First-principles data

BaCN2 [R-3m] by HSE → calculated direct band gap 5.08 eV
EuPdCu4 [P-6m2] by r²SCAN → enthalpy of formation -0.24 eV atom⁻¹